DFT results

- Al2 Se2 Sr1 Te2 (space group Pnc2): DFT-PBEsol D_calc 4.541 g cm⁻³, average nearest-neighbour interatomic distance 2.597 Å, unit-cell edge length a 6.392 Å, unit-cell edge length b 7.997 Å, lattice parameter c 7.936 Å, average distance from Te to its 2 nearest neighbors 2.624 Å
- LaAg2Al3 (space group P6/mmm): DFT-r2SCAN D_calc 6.097 g cm⁻³, average nearest-neighbour interatomic distance 2.804 Å, unit-cell edge length a 5.598 Å, lattice parameter c 4.371 Å, average Ag-site bond length (6 nearest neighbors) 2.718 Å